Simulation summary

Al segregated at the Σ9 (114)[11̄0] symmetric tilt grain boundary in bcc Mo (1 solute atom per 0.84 nm²) was studied in DFT-r2SCAN (remark: not checked against measurements), where its surface segregation energy from a substitutional site in bulk Mo, solute left at its as-cleaved site (negative if bound) equals -1.15 eV.